gas-phase reaction Al(EtCp)I2 → Al(cyclo[C(CH2)CHCHCHCH])I2 + CH3; rev-vdW-DF2//PBE0-D3(BJ) (remark: not checked against measurements); reaction enthalpy at 298 K: 306.4 kJ mol⁻¹
gas-phase oxidative addition Ir(MeCp) + NH3 → IrH(MeCp)(NH2); ωB97M-V//ωB97X-D3(BJ) (remark: this method missed its lab check on transition metals' reaction enthalpies; strong spin-orbit coupling is left out); enthalpy of reaction at 298 K: -292.4 kJ mol⁻¹; ΔG<sub>r</sub> at 1 bar and 100 °C: -228.7 kJ mol⁻¹; ΔG<sub>r</sub> at 1 bar and 200 °C: -211.5 kJ mol⁻¹; ΔG<sub>r</sub> at 1 bar and 300 °C: -194.4 kJ mol⁻¹; ΔG<sub>r</sub> at 1 bar and 400 °C: -177.6 kJ mol⁻¹
gas-phase reaction RhCl(CO)2 + SiH4 → RhH(CO)2 + SiH3Cl; ωB97M(2)//PBE0-D3(BJ) (remark: not checked against measurements); reaction enthalpy at 298 K: 9.0 kJ mol⁻¹
vapor-phase conversion of TiF<sub>4</sub> to Ti((CH<sub>3</sub>)<sub>3</sub>CNH)F<sub>3</sub> by protonolysis with (CH<sub>3</sub>)<sub>3</sub>CNH<sub>2</sub> (byproduct HF); PBE0-D3(BJ)//ωB97X-D3(BJ) (remark: the same calculation in ωB97M-V missed its lab check on transition metals' reaction enthalpies); enthalpy of reaction at 298 K: 70.8 kJ mol⁻¹
gas-phase reaction Hf(iPr)(OMe)3 → HfH(OMe)3 + propene; ωB97M-V//PBE0-D3(BJ) in PySCF (remark: not checked against measurements); reaction enthalpy at 298 K: 96.8 kJ mol⁻¹
gas-phase reaction ZrCpCl3 → ZrCl3 + Cp; ωB97M(2)//PBE0-D3(BJ) (remark: not checked against measurements); reaction enthalpy at 298 K: 425.6 kJ mol⁻¹
gas-phase reaction Zn(C2H5)(acac) → Zn(acac) + C2H5, acac: acetylacetonate; ωB97M-V//PBE0-D3(BJ) (remark: not checked against measurements); reaction enthalpy at 298 K: 287.2 kJ mol⁻¹
gas-phase reaction Se(OtBu)2 + NH3 → Se(NH2)(OtBu) + tBuOH; ωB97M-V//PBE0-D3(BJ) (remark: not checked against measurements); reaction enthalpy at 298 K: -2.5 kJ mol⁻¹; G(products) − G(reactants) at 298 K and 1 bar: -14 kJ mol⁻¹; G(products) − G(reactants) at 500 K and 1 bar: -24 kJ mol⁻¹; G(products) − G(reactants) at 700 K and 1 bar: -34 kJ mol⁻¹
gas-phase ligand exchange between TiBr<sub>4</sub> and AlH<sub>3</sub> to form TiHBr<sub>3</sub> and AlH<sub>2</sub>Br; CCSD(T)//ωB97X-D3(BJ) (remark: not checked against measurements); enthalpy of reaction at 298 K: 16.7 kJ mol⁻¹
gas-phase reaction In(iPr)Cl2 → InHCl2 + propene; CCSD(T)//PBE0-D3(BJ) (remark: not checked against measurements); reaction enthalpy at 298 K: 99.8 kJ mol⁻¹
gas-phase reaction Al(N(CH3)2)2(dmap) → AlH(N(CH3)2)(dmap) + CH3NCH2, dmap: 1-dimethylamino-2-propoxide; optB88-vdW//PBE0-D3(BJ) (remark: not checked against measurements); reaction enthalpy at 298 K: 150.8 kJ mol⁻¹
the gas-phase protolysis TiCl4 + CH3CH(CH3)OH → Ti(CH3CH(CH3)O)Cl3 + HCl; r2SCAN-D4//ωB97X-D3(BJ) (remark: the same calculation in ωB97M-V missed its lab check on transition metals' reaction enthalpies); enthalpy of reaction at 298 K: -23.9 kJ mol⁻¹